DFT results

Calculations on cubic perovskite CsHgF3 (space group Pm-3m, No. 221) ((111)-plane biaxial strain: -2.4%) with PBEsol+D3(BJ) yield an energy relative to the unstrained cell of 3.259 meV/atom and a mean in-plane stress, positive in tension of -1.169 GPa. Calculations on Rb2SeCl4IBr (space group I4mm) (+2.4% biaxial strain in the (110) plane) with PBEsol+D3(BJ) yield an energy relative to the unstrained cell of 2.105 meV/atom and a mean in-plane stress, positive in tension of 0.623 GPa. With PET-OMAD-S (machine-learned potential), we obtain for monoclinic Be4Si3CN8 (space group C2, No. 5) (uniaxial [001] strain of -3.6%, laterally clamped) an energy relative to the unstrained cell of 17.87 meV/atom and a uniaxial stress, positive in tension of -20.35 GPa. With MACE-MPA-0 (machine-learned potential), we obtain for rhombohedral CdGa4P4Se (space group R3m, No. 160) (ε_[0001] = -0.5%, uniaxial) an energy relative to the unstrained cell of 0.204 meV/atom and a uniaxial stress, positive in tension of -0.577 GPa.